Simulation summary

Compound; Space group; System; Theory; Remark; Result
hydrogen interstitial defect in a-Ga-Zn-O, Ga/Zn = 1/2; -; 156-atom cell, configuration 4; HSE06 + transition-state theory with r2SCAN prefactors; "a learned potential made the glass; the activation energy is too high, to judge by measurements"; "log10 diffusion coefficient (cm²/s) of the defect with charge +1 at T = 100 °C -18.9; log10 diffusion coefficient (cm²/s) of the defect with charge +1 at T = 200 °C -15.2; log10 diffusion coefficient (cm²/s) of the defect with charge +1 at T = 300 °C -12.8; log10 diffusion coefficient (cm²/s) of the defect with charge +1 at T = 400 °C -11.1"
removal of one fluorine atom from an isolated VF3 molecule to leave VF2; -; -; PBE0-D3(BJ)//ωB97X-D3(BJ); not checked against measurements; bond dissociation energy (BDE) at 0 K 5.05 eV
Sb_3 on the (101) face of α-cristobalite SiO2, single silanol number 4.9 OH/nm²; -; most stable structure located, not reacted with the substrate; r2SCAN+rVV10; "this method missed its lab check; the flat form isn't level"; "E_b = [n E_adatom/slab − E_cluster/slab − (n − 1) E_slab]/n 1.71 eV; reaction energy for cluster(N) → cluster(N−1) + isolated adatom, all adsorbed 2.30 eV; mean adsorption energy per atom relative to free atoms (positive = exothermic) 1.90 eV"
the reaction CH3NCH2* → CH3NCH* + H* on Al/Sc-terminated Al3Sc(111); -; -; optB88-vdW//rev-vdW-DF2; the same calculation in rev-vdW-DF2 missed its lab check; "forward barrier E_a,fwd, referenced to the adsorbed reactant 0.63 eV; transition-state energy relative to the gas-phase reactant -1.43 eV"
low-density amorphous structure of InGaZnO4 at 5.53 grams per cubic centimetre; -; "In atom (bonded to 5 O; 3.62 Å from the defect) at interstitial H (charge +1; as a hydroxyl; nearest metals Zn at 2.4 Å, Zn at 2.4 Å, Zn at 2.4 Å, Ga at 2.4 Å and In at 2.7 Å)"; r2SCAN meta-GGA; "such values missed their lab check, which had only other elements; a learned potential made the glass"; "C_Q(¹¹⁵In) 220 MHz; asymmetry η_Q of the quadrupole coupling tensor 0.74"
clean Si-Co-Si trilayer-terminated CoSi2(111); -; "O atom (in C5O5W; bonded to C; one of 5 alike) of reacted W(CO)6 (split into C5O5W (on Co and Si) and CO (on Co)), 0.91 nm⁻² coverage"; r2SCAN ΔSCF on r2SCAN+rVV10 geometries; "its lab check passed, but had no case like this; other products may be lower; a charge-transfer final state, so the main line may lie higher"; BE(O 1s) relative to the Fermi edge with single-line experimental calibration 532.42 eV
bare TiN(100) surface; -; "reaction [C4H9S]* + Ru(C6H6)(chd) → [C4H9S]Ru(C6H6)* + chd (Ru(C6H6)(chd) = (benzene)(1,3-cyclohexadiene)ruthenium) at a full inhibitor layer of butanethiol (bound by BuSH → C4H9S* + ½ H2; 5.6 per nm²), 1.78 nm² surface unit cell, gas-phase pressure of 10 Pa"; transition-state theory on optB88-vdW//r2SCAN+rVV10; "not checked against measurements; from a constrained structure, not a true saddle; its electronic state is in doubt; the final products' energy is unknown; the reference layer relaxed to a lower form; with estimated vibrations"; "common logarithm of the net per-site reaction rate in s⁻¹ at 150 °C, competition from other reactions ignored -62.3; common logarithm of the net per-site reaction rate in s⁻¹ at 250 °C, competition from other reactions ignored -50.6; common logarithm of the net per-site reaction rate in s⁻¹ at 350 °C, competition from other reactions ignored -42.6"
Ru2CaGe2; I4/mmm; after r2SCAN structural relaxation; PBEsol + Boltzmann transport with a constant mean free path; "the same calculation in r2SCAN missed its lab check; so anisotropic that a polycrystal's value can lie far from the mean"; "weak-field ordinary Hall coefficient at 295 K with the magnetic field along the a axis -11.3 ×10⁻¹⁰ m³/C; ordinary Hall resistivity per unit field ρ_H/B at 295 K for weak B along c (negative for electron-like conduction) 4.37 ×10⁻¹⁰ m³/C; direction-averaged ordinary low-field Hall coefficient R_H at 295 K (negative for electrons) -6.09 ×10⁻¹⁰ m³/C"
dissociation of adsorbed SiHF2 into adsorbed SiF2 and adsorbed H on the Si-terminated (021) surface of C49-TiSi2 (indexed with a < c < b); -; -; optB88-vdW//rev-vdW-DF2; "the same calculation in rev-vdW-DF2 missed its lab check; the barrier may be too low, as DFT didn't follow the whole path"; forward barrier E_a,fwd, referenced to the adsorbed reactant 0.55 eV
clean (-111)-oriented monoclinic ZrO2 surface; -; "N atom (in C9H24HfN3; bonded to 2 C and Hf) of the adsorbed product of the step Hf(NEtMe)4 → Hf(NEtMe)3* + NEtMe*, 0.75 nm⁻² coverage"; PBEsol ΔSCF on r2SCAN+rVV10 geometries; "its lab check passed, but had no case like this; the product may have lower forms"; N 1s binding energy (referenced to the vacuum level of the adsorbate-free surface, calibrated to one measured line) 403.00 eV
a-Si3N4 surface at coverages of 4.3 nm⁻² for NH2 and 4.3 nm⁻² for NH; -; intact adsorbed butanal, 0.86 nm⁻² coverage; r2SCAN on r2SCAN+rVV10 geometries; "one small patch, and a learned potential made the glass; the surface is metastable, as it has a lower form; at best metastable, as a reacted form is lower"; ΔVL on adsorption with respect to the adsorbate-free substrate -0.08 eV
Ga2O3; C2/m; β-Ga2O3 type, a > c > b, monoclinic angle 104°, pure shear stress on the (100) plane in the [011] direction; r2SCAN meta-GGA; -; stiffness of the softest long-wavelength acoustic mode at a shear strain of 21% 14.1 GPa